Simulation summary

At the r2SCAN + T-matrix and Boltzmann transport level, a vacancy on C's site in 4H-silicon carbide (4H polytype, hexagonal (h) C site, charge +2, no free-carrier scattering, averaged over directions) (remark: this method missed its lab check on dopants that give free carriers; the defect's scattering is probably a little low; a lower structure may have been missed; this charge state may not be the stable one) shows a threshold defect concentration (lowering the lattice thermal conductivity at 300 K by 10%) of 3.3e+18 cm⁻³ and a threshold defect concentration (lowering the lattice thermal conductivity at 300 K by 50%) of 6.4e+19 cm⁻³.
At the r2SCAN + T-matrix and Boltzmann transport level, B_i in carbon (C) in Fd-3m, #227 (charge +1, no free-carrier scattering) (remark: this method missed its lab check on dopants that give free carriers) shows a threshold defect concentration (lowering the lattice thermal conductivity at 300 K by 10%) of 1.3e+18 cm⁻³ and a threshold defect concentration (lowering the lattice thermal conductivity at 300 K by 50%) of 1.8e+19 cm⁻³.
At the HSE06 (partly with r2SCAN force constants) + T-matrix and Boltzmann transport level, Fe_i in zinc-blende GeSi (ordered model, neutral, 2 unpaired electrons) (remark: the same calculation in r2SCAN missed its lab check; leaves out scattering by the defect's spin or reorientation; from a small supercell, whose images affect the defect strongly; the real, disordered material conducts heat much less well) shows a threshold defect concentration (lowering the lattice thermal conductivity at 300 K by 10%) of 1.1e+19 cm⁻³ and a threshold defect concentration (lowering the lattice thermal conductivity at 300 K by 50%) of 1.4e+20 cm⁻³.
According to r2SCAN + T-matrix and Boltzmann transport, Sb_As in cubic boron arsenide (neutral) (remark: this method missed its lab check) has a threshold defect concentration (lowering the lattice thermal conductivity at 300 K by 10%) of 9.3e+17 cm⁻³ and a threshold defect concentration (lowering the lattice thermal conductivity at 300 K by 50%) of 1e+19 cm⁻³.
According to r2SCAN + T-matrix and Boltzmann transport, Sn on Zn's site in ZnInGaO4 in R3m (ordered model, charge +2, no free-carrier scattering, averaged over directions) (remark: this method missed its lab check on dopants that give free carriers; the defect's scattering is probably a little low; the real, disordered material conducts heat much less well) has a threshold defect concentration (lowering the lattice thermal conductivity at 300 K by 10%) of 7.3e+19 cm⁻³.
According to r2SCAN + T-matrix and Boltzmann transport, a vacancy on Al's site in α-Al2O3 in R-3c (charge -3, no free-carrier scattering, averaged over directions) (remark: this method missed its lab check on dopants that give free carriers; the defect's scattering is probably a little low; the change in the bonds probably reaches beyond the atoms calculated; a lower structure may have been missed; this charge state may not be the stable one) has a threshold defect concentration (lowering the lattice thermal conductivity at 300 K by 10%) of 2.8e+19 cm⁻³ and a threshold defect concentration (lowering the lattice thermal conductivity at 300 K by 50%) of 4.7e+20 cm⁻³.
At the r2SCAN + T-matrix and Boltzmann transport level, Sb_Ga in gallium nitride (GaN) (neutral, averaged over directions) (remark: this method missed its lab check) shows a threshold defect concentration (lowering the lattice thermal conductivity at 300 K by 10%) of 2.8e+18 cm⁻³ and a threshold defect concentration (lowering the lattice thermal conductivity at 300 K by 50%) of 4.5e+19 cm⁻³.
At the HSE06 (partly with r2SCAN force constants) + T-matrix and Boltzmann transport level, As_Ga in β-gallium(III) oxide in C2/m, #12 (octahedral Ga site, charge +2, no free-carrier scattering, averaged over directions) (remark: the same calculation in r2SCAN missed its lab check on dopants that give free carriers; the defect's scattering is probably a little low) shows a threshold defect concentration (lowering the lattice thermal conductivity at 300 K by 10%) of 1.4e+20 cm⁻³.
At the HSE06 (partly with r2SCAN force constants) + T-matrix and Boltzmann transport level, H_O in wurtzite beryllium oxide (charge -1, H relaxed off the site, like an interstitial beside a vacancy, no free-carrier scattering, averaged over directions) (remark: the same calculation in r2SCAN missed its lab check on dopants that give free carriers; the defect's scattering is probably a little low) shows a threshold defect concentration (lowering the lattice thermal conductivity at 300 K by 10%) of 6.4e+18 cm⁻³ and a threshold defect concentration (lowering the lattice thermal conductivity at 300 K by 50%) of 7.3e+19 cm⁻³.
According to HSE06 (partly with r2SCAN force constants) + T-matrix and Boltzmann transport, Ge_P in gallium phosphide (GaP) (charge -1, no free-carrier scattering) (remark: the same calculation in r2SCAN missed its lab check on dopants that give free carriers; the defect's scattering is probably a little low) has a threshold defect concentration (lowering the lattice thermal conductivity at 300 K by 10%) of 8.6e+18 cm⁻³ and a threshold defect concentration (lowering the lattice thermal conductivity at 300 K by 50%) of 1.5e+20 cm⁻³.
At the HSE06 (partly with r2SCAN force constants) + T-matrix and Boltzmann transport level, Br on As's site in zinc-blende GaAs in F-43m (charge +2, no free-carrier scattering) (remark: the same calculation in r2SCAN missed its lab check on dopants that give free carriers; the defect's scattering is probably a little low) shows a threshold defect concentration (lowering the lattice thermal conductivity at 300 K by 10%) of 9.2e+18 cm⁻³ and a threshold defect concentration (lowering the lattice thermal conductivity at 300 K by 50%) of 1.3e+20 cm⁻³.
According to r2SCAN + T-matrix and Boltzmann transport, Nb_Hf in monoclinic hafnia in P2_1/c, #14 (charge +1, no free-carrier scattering, averaged over directions) (remark: this method missed its lab check on dopants that give free carriers; the defect's scattering is probably a little low; the host's anharmonic force constants fit less well than usual) has a threshold defect concentration (lowering the lattice thermal conductivity at 300 K by 10%) of 2.4e+20 cm⁻³.
At the PBEsol (partly with r2SCAN force constants) + T-matrix and Boltzmann transport level, C on O's site in bixbyite In2O3 in Ia-3 (charge +4, C relaxed off the site, like an interstitial beside a vacancy, no free-carrier scattering) (remark: the same calculation in r2SCAN missed its lab check on dopants that give free carriers; the defect's scattering is probably a little low; the change in the bonds probably reaches beyond the atoms calculated; rough, as an atom is too loosely held to be harmonic) shows a threshold defect concentration (lowering the lattice thermal conductivity at 300 K by 10%) of 1.4e+19 cm⁻³ and a threshold defect concentration (lowering the lattice thermal conductivity at 300 K by 50%) of 2.5e+20 cm⁻³.
At the HSE06 (partly with r2SCAN force constants) + T-matrix and Boltzmann transport level, Ni_i in aluminum arsenide (AlAs) (neutral) (remark: the same calculation in r2SCAN missed its lab check; rough, as an atom is too loosely held to be harmonic) shows a threshold defect concentration (lowering the lattice thermal conductivity at 300 K by 10%) of 3.6e+18 cm⁻³ and a threshold defect concentration (lowering the lattice thermal conductivity at 300 K by 50%) of 4.8e+19 cm⁻³.
At the r2SCAN + T-matrix and Boltzmann transport level, Sb on Al's site in wurtzite AlN in P63mc (charge +2, no free-carrier scattering, averaged over directions) (remark: this method missed its lab check on dopants that give free carriers; the defect's scattering is probably a little low) shows a threshold defect concentration (lowering the lattice thermal conductivity at 300 K by 10%) of 2.7e+18 cm⁻³ and a threshold defect concentration (lowering the lattice thermal conductivity at 300 K by 50%) of 4.8e+19 cm⁻³.
At the PBEsol (partly with r2SCAN force constants) + T-matrix and Boltzmann transport level, Pb_Mg in magnesium oxide (MgO) (neutral) (remark: the same calculation in r2SCAN missed its lab check) shows a threshold defect concentration (lowering the lattice thermal conductivity at 300 K by 10%) of 1.2e+19 cm⁻³ and a threshold defect concentration (lowering the lattice thermal conductivity at 300 K by 50%) of 1.9e+20 cm⁻³.
According to HSE06 (partly with r2SCAN force constants) + T-matrix and Boltzmann transport, Mg_i in zinc-blende boron phosphide in F-43m, #216 (charge +2, no free-carrier scattering) (remark: the same calculation in r2SCAN missed its lab check on dopants that give free carriers; from a small supercell, whose images affect the defect strongly) has a threshold defect concentration (lowering the lattice thermal conductivity at 300 K by 10%) of 6.2e+18 cm⁻³ and a threshold defect concentration (lowering the lattice thermal conductivity at 300 K by 50%) of 9.4e+19 cm⁻³.
According to r2SCAN + T-matrix and Boltzmann transport, Ga_Al in zinc-blende aluminum phosphide (neutral) (remark: this method missed its lab check) has a threshold defect concentration (lowering the lattice thermal conductivity at 300 K by 10%) of 1.1e+19 cm⁻³ and a threshold defect concentration (lowering the lattice thermal conductivity at 300 K by 50%) of 1.6e+20 cm⁻³.
According to HSE06 (partly with r2SCAN force constants) + T-matrix and Boltzmann transport, Pt_Si in silicon (Si) (charge +1, 1 unpaired electron, no free-carrier scattering) (remark: the same calculation in r2SCAN missed its lab check on dopants that give free carriers; leaves out scattering by the defect's spin or reorientation; rough, as its electronic state depends on the k-points) has a threshold defect concentration (lowering the lattice thermal conductivity at 300 K by 10%) of 4.8e+17 cm⁻³ and a threshold defect concentration (lowering the lattice thermal conductivity at 300 K by 50%) of 1.6e+19 cm⁻³.
According to r2SCAN + T-matrix and Boltzmann transport, In_Al in aluminum antimonide (AlSb) (neutral) (remark: this method missed its lab check) has a threshold defect concentration (lowering the lattice thermal conductivity at 300 K by 10%) of 6e+18 cm⁻³ and a threshold defect concentration (lowering the lattice thermal conductivity at 300 K by 50%) of 1e+20 cm⁻³.
According to PBEsol (partly with r2SCAN force constants) + T-matrix and Boltzmann transport, Zr on In's site in zinc-blende InP in F-43m (charge +1, no free-carrier scattering) (remark: the same calculation in r2SCAN missed its lab check on dopants that give free carriers; the defect's scattering is probably a little low) has a threshold defect concentration (lowering the lattice thermal conductivity at 300 K by 10%) of 4.5e+18 cm⁻³ and a threshold defect concentration (lowering the lattice thermal conductivity at 300 K by 50%) of 7e+19 cm⁻³.
According to HSE06 (partly with r2SCAN force constants) + T-matrix and Boltzmann transport, a vacancy on O's site in zinc oxide (ZnO) (charge +2, no free-carrier scattering, averaged over directions) (remark: the same calculation in r2SCAN missed its lab check on dopants that give free carriers; the defect's scattering is probably a little low; a lower structure may have been missed; this charge state may not be the stable one) has a threshold defect concentration (lowering the lattice thermal conductivity at 300 K by 10%) of 9e+18 cm⁻³ and a threshold defect concentration (lowering the lattice thermal conductivity at 300 K by 50%) of 1.5e+20 cm⁻³.
According to HSE06 (partly with r2SCAN force constants) + T-matrix and Boltzmann transport, O_N in β-silicon nitride in P6_3/m, #176 (2c (on the threefold axis) N site, charge -1, no free-carrier scattering, averaged over directions) (remark: the same calculation in r2SCAN missed its lab check on dopants that give free carriers; the defect's scattering is probably a little low; this method makes the pure crystal's conductivity far too high; a defect's relative effect may be much too large) has a threshold defect concentration (lowering the lattice thermal conductivity at 300 K by 10%) of 8.4e+18 cm⁻³ and a threshold defect concentration (lowering the lattice thermal conductivity at 300 K by 50%) of 1.3e+20 cm⁻³.